Computed values

## HfO2(-111) (monoclinic, fluorinated surface, 18.3 F/nm²), ligand transfer F* + SiCl(CH3)3 → Cl* + SiF(CH3)3, which hands Cl to a top Hf atom (originally bonded to 5 F and 3 O), in-plane supercell area: 1.31 nm2
ωB97M-V//r2SCAN+rVV10 results
remark: not checked against measurements; the starting site has a lower form; the surface is metastable, as it has a lower form
adsorption energy before reaction (negative if bound): -0.65 eV
reaction energy (from the separated reactants to the separated products, in the surface's lowest form found): 0.00 eV

## diamond(100)-(2×1), with one H on each dimer atom, etch step (*C)2(*CH)CH + Cl(g) → (*C)2(*CH)C• + HCl(g) (Cl• taking H), 1.01 nm² cell
HSE06-D3(BJ)//r2SCAN+rVV10 with a CCSD(T) cluster correction results
remark: not checked against measurements; the gas has taken charge in one state, which semilocal DFT tends to put too low; without the halogen atom's spin-orbit coupling
adsorption energy before reaction (negative if bound): -0.42 eV

## Au(111) surface, no adsorbates or surface termination groups, reaction SiH4 → SiH3* + H* (dissociative adsorption), 1.16 nm² simulation cell
rev-vdW-DF2//r2SCAN+rVV10 results
remark: not checked against measurements
adsorption energy before reaction (negative if bound): -0.23 eV
reaction energy (from the separated reactants to the product): -0.15 eV
reaction energy (from the separated reactants to the product, at the best site found): -0.25 eV

## fluorinated α-Al2O3(0001), with 10.2 F per nm², ligand transfer F* + SiCl4 → Cl* + SiFCl3, which hands Cl to a top Al atom (originally bonded to 2 O and 2 F; already with 1 Cl in place of as many F), 1.37 nm² cell
HSE06-D3(BJ)//r2SCAN+rVV10 results
remark: not checked against measurements; the starting surface has a lower form
adsorption energy before reaction (negative if bound): -0.43 eV
reaction energy (from the separated reactants to the adsorbed products, before desorption): 0.31 eV
reaction energy (from the separated reactants to the separated products, in the surface's lowest form found): 0.61 eV

## Si0.5Ge0.5(100) with OH on the Si end and H on the Ge end of every dimer, alternating sides along the dimer row, reaction O-H* + AlMe3 → O-AlMe2* + CH4 (first ligand exchange), 1.22 nm² simulation cell
r2SCAN+rVV10 results
remark: not checked against measurements; one random arrangement of the alloy
adsorption energy before reaction (negative if bound): -1.41 eV
reaction energy (from the separated reactants to the separated products): -2.17 eV
reaction energy (from the separated reactants to the adsorbed products, before desorption): -2.33 eV
desorption energy of the gaseous product: 0.16 eV

## a-Si3N4 surface model with 4.3 NH2 sites and 4.3 NH sites per nm², etch step (*N)2(*NH)SiF + HCl(g) → (*N)2SiClF···*NH2 (HCl adding across the Si-N back bond (to *NH)), reacting Si with initial Si–F 1.61 Å and Si–N 1.70, 1.78 and 1.82 Å, 1.16 nm² supercell
RPBE//r2SCAN+rVV10 results
remark: not checked against measurements; a proton is already shared or passed in the adsorbed state; one patch of a glass that a learned potential made; one site of one small amorphous model; the surface is metastable, as it has a lower form
adsorption energy before reaction (negative if bound): -0.61 eV

## fluorine-passivated Si(100)-2×1 surface with one fluorine atom on each dimer atom, etch step F2(g) → F (on a further Si) + F (on the site's own Si), with the surface's Si-Si (the named bond) parted (the first reaction of F2 near the Si-Si back bond of (*O)(*Si)(*SiF)SiF; O inserted in one of its back bonds), lateral cell size: 1.18 nm²
r2SCAN+rVV10 results
remark: not checked against measurements
adsorption energy before reaction (negative if bound): -0.24 eV
reaction energy (from the separated reactants to the product): -6.36 eV

## α-cristobalite SiO2(101) with 4.9 single silanols per nm², reaction Zr-O-H* + Ti(OMe)4 → Zr-O-Ti(OMe)3* + MeOH (next cycle's ligand exchange; following O-H* + ZrCl4 → O-ZrCl3* + HCl and then O-ZrCl3* + H2O → O-ZrCl2(OH)* + HCl and then O-ZrCl2(OH)* + H2O → O-ZrCl(OH)2* + HCl and then O-ZrCl(OH)2* + H2O → O-Zr(OH)3* + HCl; the grafted Zr is bonded to one O and one OH of the surface), 1.63 nm² cell
rev-vdW-DF2//r2SCAN+rVV10 results
remark: not checked against measurements
adsorption energy before reaction (negative if bound): -1.90 eV
reaction energy (from the separated reactants to the separated products): -0.73 eV
reaction energy (from the separated reactants to the separated products, at the best site found): -0.78 eV
reaction energy (from the separated reactants to the adsorbed products, before desorption): -1.86 eV
desorption energy of the gaseous product: 1.13 eV

## H-terminated GaN(0001)-(2×2) with N adatoms, reaction Zn(C2H5)2(g) + H* → ZnC2H5* + C2H6(g) (exchange with a surface group; the molecule's C atom bonds to the surface group's H atom, and the rest of the molecule stays on the surface) at a surface N adatom, 1.05 nm² simulation cell
HSE06-D3(BJ)//r2SCAN+rVV10 results
remark: not checked against measurements
adsorption energy before reaction (negative if bound): -0.82 eV
reaction energy (from the separated reactants to the separated products): -0.98 eV
reaction energy (from the separated reactants to the adsorbed products, before desorption): -1.33 eV
desorption energy of the gaseous product: 0.35 eV

## bare zinc-blende ZnS(110), etch step XeF2(g) → F (on 1 Zn) + XeF (on 1 S) (XeF2 breaking its Xe-F bond), 1.22 nm² cell
HSE06-D3(BJ)//r2SCAN+rVV10 results
remark: not checked against measurements
adsorption energy before reaction (negative if bound): -0.63 eV
reaction energy (from the separated reactants to the product): -0.53 eV

## clean TiN(100), reaction Ta(NtBu)(NEt2)3 → Ta(NtBu)(NEt2)2* + NEt2* (dissociative adsorption), 1.16 nm² simulation cell
RPBE//r2SCAN+rVV10 results
remark: not checked against measurements
adsorption energy before reaction (negative if bound): 2.45 eV
reaction energy (from the separated reactants to the product): 2.78 eV
reaction energy (from the separated reactants to the product, at the best site found): 1.93 eV

## clean Ge(111)-(2×2) with adatoms, reaction SiH3CH3(g) → SiH3* + CH3* (dissociative adsorption; SiH3 goes to the Ge rest atom and CH3 to the Ge adatom) at an adatom and the nearest rest atom (bare Ge and bare Ge), 1.66 nm² simulation cell
r2SCAN+rVV10 results
remark: not checked against measurements
adsorption energy before reaction (negative if bound): -0.33 eV
reaction energy (from the separated reactants to the product): -0.87 eV

## rutile-TiO2(110), adsorbate-free, reaction N2H4 → NHNH2* + H* (dissociative adsorption), 1.15 nm² simulation cell
ωB97M-V//r2SCAN+rVV10 results
remark: not checked against measurements; sensitive to the slab's thickness
adsorption energy before reaction (negative if bound): -1.96 eV
reaction energy (from the separated reactants to the product): -1.51 eV

## hydroxylated bixbyite In2O3(111), OH_br density = 3.4 nm⁻² (br = bridging), reaction O-InMe2* + O3 → O-InMe(CH2-OOOH)* (oxidant's insertion; following O-H* + InMe3 → O-InMe2* + CH4; the grafted In is bonded to one O and one OH of the surface), 1.78 nm² simulation cell
HSE06-D3(BJ)//r2SCAN+rVV10 results
remark: not checked against measurements
adsorption energy before reaction (negative if bound): -0.65 eV
reaction energy (from the separated reactants to the product): -2.39 eV
reaction energy (from the separated reactants to the product, at the best site found): -2.43 eV

## adsorbate-free GaSb(110), reaction GaCl3(g) → GaCl2* + Cl* (dissociative adsorption; GaCl2 goes to the Sb atom and Cl to the Ga atom) at two bonded surface atoms (bare Ga and bare Sb), 1.58 nm² simulation cell
r2SCAN+rVV10 results
remark: not checked against measurements
adsorption energy before reaction (negative if bound): -2.09 eV
reaction energy (from the separated reactants to the product): -1.69 eV

## hydroxylated m-ZrO2(001) (7.5 bridging OH nm⁻²), reaction O-AlMeCl* + H2O → O-AlCl(OH)* + CH4 (co-reactant's ligand exchange; following O-H* + AlMe2Cl → O-AlMeCl* + CH4; the grafted Al is bonded to two O and one OH of the surface), computational cell spanning 1.07 nm^2
HSE06-D3(BJ)//r2SCAN+rVV10 results
remark: not checked against measurements
adsorption energy before reaction (negative if bound): -0.96 eV
reaction energy (from the separated reactants to the separated products): -1.47 eV
reaction energy (from the separated reactants to the separated products, at the best site found): -1.83 eV
reaction energy (from the separated reactants to the adsorbed products, before desorption): -1.76 eV
desorption energy of the gaseous product: 0.29 eV

## β-ZrF4 (100) surface, ligand transfer F* + TiCl4 → Cl* + TiFCl3, which hands Cl to a top Zr atom (originally bonded to 6 F; already with 2 Cl in place of as many F), in-plane supercell area: 1.54 nm2
rev-vdW-DF2//r2SCAN+rVV10 results
remark: not checked against measurements
adsorption energy before reaction (negative if bound): -0.49 eV

## adsorbate-free AlSb(110), reaction H2O(g) → OH* + H* (dissociative adsorption; OH goes to the Al atom and H to the Sb atom) at two bonded surface atoms (bare Al and bare Sb), 1.61 nm² simulation cell
rev-vdW-DF2//r2SCAN+rVV10 results
remark: not checked against measurements
adsorption energy before reaction (negative if bound): -1.07 eV
reaction energy (from the separated reactants to the product): -0.86 eV

## 4H-SiC(000-1) surface covered with H atoms, reaction CH4(g) + H* → CH3* + H2(g) (exchange with a surface group; the two bonds swap partners) at a surface C atom, computational cell spanning 0.98 nm^2
HSE06-D3(BJ)//r2SCAN+rVV10 results
remark: not checked against measurements
adsorption energy before reaction (negative if bound): -0.14 eV
reaction energy (from the separated reactants to the separated products): 0.80 eV
reaction energy (from the separated reactants to the adsorbed products, before desorption): 0.74 eV
desorption energy of the gaseous product: 0.06 eV

## bare GaAs(001)-c(4×4) (β structure), reaction GeH4(g) → GeH3* + H* (dissociative adsorption) at the two atoms of one dimer (bare As and bare As), dimer in the middle position of its block, in-plane cell area 1.28 nm²
r2SCAN+rVV10 results
remark: not checked against measurements
adsorption energy before reaction (negative if bound): -0.25 eV

## OH-terminated amorphous InGaZnO4 (6.9 OH/nm²), reaction O-SiH2Cl* + H2O → O-SiH2(OH)* + HCl (co-reactant's ligand exchange; following O-H* + SiH2Cl2 → O-SiH2Cl* + HCl; the grafted Si is bonded to one O of the surface), 1.16 nm² simulation cell
r2SCAN+rVV10 results
remark: not checked against measurements; one patch of a glass that a learned potential made
adsorption energy before reaction (negative if bound): -0.76 eV
reaction energy (from the separated reactants to the separated products, at the best site found): -0.16 eV

## LaF3 (0001) surface, ligand transfer F* + MoO2Cl2 → Cl* + MoO2FCl, which hands Cl to a top La atom (originally bonded to 9 F), in-plane supercell area: 1.33 nm2
rev-vdW-DF2//r2SCAN+rVV10 results
remark: not checked against measurements
adsorption energy before reaction (negative if bound): -1.06 eV

## clean InP(110), reaction AsH3(g) → AsH2* + H* (dissociative adsorption; AsH2 goes to the In atom and H to the P atom) at two top atoms that face each other across a trough (bare In and bare P), 1.47 nm² cell
r2SCAN+rVV10 results
remark: not checked against measurements
adsorption energy before reaction (negative if bound): -0.64 eV
reaction energy (from the separated reactants to the product): -0.75 eV

## H-covered AlN(000-1), reaction Mg(C5H5)2(g) + H* → MgC5H5* + C5H6(g) (exchange with a surface group; the molecule's C atom bonds to the surface group's H atom, and the rest of the molecule stays on the surface) at a surface N atom, H on three top atoms in four, 1.00 nm² cell
rev-vdW-DF2//r2SCAN+rVV10 results
remark: not checked against measurements
adsorption energy before reaction (negative if bound): -0.90 eV
reaction energy (from the separated reactants to the adsorbed products, before desorption): -0.65 eV
desorption energy of the gaseous product: 0.58 eV